First-principles data

Task: estimate the r²SCAN ΔSCF on r²SCAN+rVV10 geometries result for a surface Cu atom (bonded to 9 Cu, and to O of the adsorbate; 0.1 Å above the adsorbate-free surface's top heavy atom; one of 2 alike) beside intact adsorbed Al(OMe)3 on adsorbate-free Cu (111) facet (areal coverage of 1.14 per square nanometer) (remark: its lab check passed, but had no case like this).
Answer: Cu 2p3/2 core-level binding energy (CLBE, Fermi-level reference, aligned to one measured peak) 932.45 eV, Cu 2p3/2 core-level shift with respect to the substrate line -0.36 eV, Cu 2p3/2 initial-state shift vs. the substrate line -0.30 eV and Cu 2p3/2 XPS shift due to final-state effects, measured from the substrate's own peak -0.06 eV